Calculated properties

amorphous In-Ga-Zn oxide (In:Ga:Zn = 4:2:3), O atom (bonded to 2 Ga and 2 Zn at 1.84 to 2.17 Å), defect-free, quenched sample 1
functional: r²SCAN with semicore states
remark: such values missed their lab check; a learned potential made the glass
quadrupole coupling C_Q of ¹⁷O: -2.58 MHz

amorphous InGaZnO4 of low density (5.24 g/cm³), O atom (bonded to 1 In, 1 Ga and 2 Zn at 1.87 to 2.38 Å), defect-free, quenched sample 8
functional: LAK on r²SCAN geometries
remark: such values missed their lab check; a learned potential made the glass
quadrupole coupling C_Q of ¹⁷O: -3.03 MHz